Simulation summary

CdSnBr4 (C2/m); rev-vdW-DF2; density 4.811 g/cm³; mean distance to the nearest neighbour 2.846 Å; lattice constant a 12.82 Å; lattice constant b 4.128 Å; lattice constant c 7.323 Å; β of the conventional cell 101.3 °
CdZnAl₄O₈ (cadmium zinc aluminum oxide) (Cm); PBEsol; shortest distance from Zn to its first shell of neighbours 1.945 Å; longest distance from Zn to its first shell of neighbours 1.991 Å
Ni₃PtSiGe₃ (Pm); PET-OMat-S (machine-learned potential); bulk modulus 139 GPa
Na₃Ag₃P₂ (sodium silver phosphide) (Pmmm); PBEsol; volume 24.6 Å³ per atom